DFT results

We ran r²SCAN on LuAgTe$_2$ [#156] and found that its formation energy is -0.98 eV atom⁻¹.

When ZrMnSi [Pnma] is calculated with r²SCAN, the formation energy is -0.77 eV atom⁻¹.